Calculated properties

formula & symmetry & case & functional & remark & result \\
\hline
AlCo$_{2}$NiPt$_{2}$ & - & (110) film, about 8 Å thick, with boron in place of the outermost aluminum & GGA-PBEsol & - & net spin moment 0.64 μB/atom \\
N$_{5}$Nb$_{3}$Ti$_{2}$(100) & C2/m & 10.2 Å thick film & r²SCAN & - & surface energy γ 1.68 J m-2 \\
AlCoRu & F-43m & neutral Al$_\text{Ru}$ center, 24-atom host supercell & PBEsol+DMFT & - & largest local d moment surviving at long times in the paramagnet 0.873 μ_B; instantaneous d-shell moment (maximum over sites) 1.678 μ_B \\
Ba$_{2}$OP$_{2}$Sr$_{2}$ & I4/mmm & - & sX-LDA & - & average electron effective mass 0.25 m₀ \\
AlMoTi$_{2}$(110) & P4/mmm & 13.7 Å thick film & HSE & - & theoretical band-gap energy 0.00 eV \\
CrK$_{3}$O$_{8}$ & I-42m & neutral O$_\text{i}$ center, 24-atom host supercell & HSE & - & theoretical largest eigenvalue gap in the neighborhood of the Fermi level 3.259 eV; theoretical occupied-unoccupied gap 3.259 eV; total spin magnetic moment of the cell 2 μ_B; maximum site-projected spin moment 1.399 μ_B \\
Cu$_{2}$LaSbSn(110) & P4/nmm & 4.4 Å thick film & BEEF-vdW & doubtful: it includes the strain energy of another functional's geometry & surface energy γ 0.79 J m-2 \\
AsCdNa(110) & F-43m & 13.8 Å thick film & HSE & - & theoretical lowest direct bandgap 0.652 eV \\
AsAuSn & - & (11-20) film, thickness ≈ 8 Å, indices referred to the ordered cell, Li substituted for the outermost Au & HSE & - & WF 3.79 eV \\
Cu$_{2}$RhSc$_{3}$ & - & (10-10) film, parent-cubic {211} orientation, thickness of about 8 Å, with replacement of the outermost copper by nickel & HISS+SOC & - & WF 3.24 eV \\
Ca2MgS3 & P-3m1 & (11-20) surface, 9.7 Å film & HISS & - & CBM depth below vacuum 1.93 eV \\
AlCo$_{2}$Ir & - & (110) film, about 7 Å thick, with gallium in place of the outermost aluminum & HSE & - & DOS within ~0.2 eV of E$_{F}$ 0.309 states/eV per atom; spin polarization near E$_{F}$ 10.94 %; maximum site-projected spin moment 1.887 μ_B \\
GdRu2B2 & Fddd & (001) surface, 4.9 Å film & HSE & - & WF 3.21 eV \\
CdS$_{2}$Zn & I-42d & - & vdW-DF-cx & - & arithmetic mean of the Voigt and Reuss shear moduli 22.67 GPa; VRH-averaged elastic modulus E 61.02 GPa; elastic stiffness coefficient c$_{11}$ 84.60 GPa; elastic stiffness coefficient c$_{12}$ 54.62 GPa; elastic stiffness coefficient c$_{13}$ 57.62 GPa; elastic stiffness coefficient c$_{33}$ 83.84 GPa \\
BiRu$_{8}$SbY$_{6}$ & P2/m & - & MS-B86bl & - & volume 18.8 A^3/atom \\
B$_{4}$Nb & C2/m & - & PET-OMat-S (machine-learned potential) & - & K$_{0}$ 229 GPa \\